First-principles data

Compound; Space group; Case; Method; Remark; Result
bare Cu(111); -; "surface Cu atom (bonded to 9 Cu, and to Cl of the adsorbate; level with the adsorbate-free surface's top heavy atom; one of 9 alike) beside reacted BiCl3 (split into Bi (on Cu) and 3 × Cl (on Cu)), coverage 1.14 per nm²"; r2SCAN on r2SCAN+rVV10 geometries; other products may be lower; "ground-state q_Bader(Cu) 0.14 e; Bader charge of Cu with the core hole (hole charge included) 0.64 e; difference between the highest and lowest initial-state Cu 2p3/2 shifts of like atoms 0.12 eV"
hydroxylated α-cristobalite SiO2(101) (single silanols, 4.9 OH/nm²); -; "Cu atom (in C5HCuF6O2; bonded to 2 O, and to O of the surface) of the adsorbed product of the step O-H* + Cu(hfac)2 → O-Cu(hfac)* + Hhfac, coverage 0.61 per nm²"; r2SCAN on r2SCAN+rVV10 geometries; "the product may have lower forms; less sure, as electrons probably drifted into a level that the hole pulls down"; "Bader charge of Cu with the core hole (hole charge included) 1.43 e; Cu atomic spin moment (core-hole state) 0.02 μ_B; ΔN_Bader of the adsorbate (core-hole state minus ground state, overestimates charge transfer) 0.46"
elemental silicon (Si); #227; (111) cleavage with Cu occupying interstitial sites on the fracture plane, 1.95 Cu per nm² or 1 per 4 primitive cells of the plane, neutral cell, cut between atomic planes 2.36 Å apart, with Cu on the relaxed surface after cleaving; r2SCAN meta-GGA; -; "net Bader charge of copper -0.13 e; height of copper relative to the outermost substrate atom -2.30 Å"
gallium(III) phosphide (GaP); #216; Cu in an interstitial site at the coherent twin boundary with (111) twin plane, a rotation twin, charge +1; r2SCAN (VASP); -; "Bader charge on Cu at the most stable fault site 0.3 e; minimum Cu–P separation for the most stable site within the fault 2.389 Å; net atomic charge of Cu from Bader analysis, far from the fault 0.3 e; minimum Cu–P distance far from the fault plane 2.393 Å"